According to r2SCAN+rVV10, MgCp2 adsorbed on Si(110), with one H on each top Si atom (coverage 0.80 × 10¹⁴ cm⁻², molecular state) (remark: not checked against measurements) has an adsorption energy (negative if bound) of -0.40 eV.
At the HSE06 on r2SCAN+rVV10 geometries level, w-AlN:Y with Y at 16.7% of cation sites ((0001) film under -1% biaxial strain, one quasirandom Al40Y8N48 supercell, lowest of the unconstrained polarization-reversal paths found, 48 f.u. reversed) shows a computed band gap (at the transition state) of 4.36 eV.